Computed values

[LDA] TiTa in No. 166: calculated Eg = 0.00 eV
[LDA] Hf3ZrC3P in No. 47 (remark: doubtful: it includes the strain energy of another functional's geometry): E_f = -1.01 eV atom⁻¹
[PBE] ordered SrZr0.5Ti0.5O3 in No. 123, pressure: 6 GPa: (V − V0)/V0 = -3.416 %
[LAK] ordered Ta0.5Nb0.5P in No. 44: volume per atom = 16.2 Å^3/atom